Fe₁₃Ge₃ (Pm-3m, no. 221), +1.5% uniaxial strain along [110] by CHGNet 0.3.0 (machine-learned potential) -> E_strain -0.787 meV atom⁻¹, σ (uniaxial, tension positive) -0.594 GPa
Hf₄SnS₇Se₃ (P3m1, no. 156), +1.6% uniaxial strain along [11-20] by r2SCAN+D3(BJ) -> E_strain 2.344 meV atom⁻¹, σ (uniaxial, tension positive) 2.066 GPa
cubic perovskite strontium ferrate(IV), +2% biaxial strain in the (001) plane, other dimensions held by DFT-r2SCAN (remark: doubtful) -> E_strain 9.565 meV atom⁻¹
SiO₂ (silicon(IV) oxide) (P2₁/c, no. 14), -1% biaxial strain in the (001) plane by DFT-PBEsol -> E_strain 0.475 meV atom⁻¹, half-trace of the in-plane stress tensor (compression negative) -0.551 GPa
Fe2Pd2Ni5 (C2/m), +3% biaxial strain in the (010) plane, other dimensions held by EAM (force field) -> E_strain 19.08 meV atom⁻¹, half-trace of the in-plane stress tensor (compression negative) 7.905 GPa
wurtzite aluminium arsenide, +2% uniaxial strain along [0001] by GFN1-xTB (tight binding) -> E_strain 3.081 meV atom⁻¹, σ (uniaxial, tension positive) 2.274 GPa
scheelite-type CaMoO4 (I41/a), -2% biaxial strain in the (001) plane by DFT (LDA) -> E_strain 6.665 meV atom⁻¹, half-trace of the in-plane stress tensor (compression negative) -4.540 GPa
RhCo₃Al₄ (P4/mmm, no. 123), +2.25% uniaxial strain along [001], other dimensions held by MACE-MPA-0 (machine-learned potential) -> E_strain 5.237 meV atom⁻¹, σ (uniaxial, tension positive) 5.959 GPa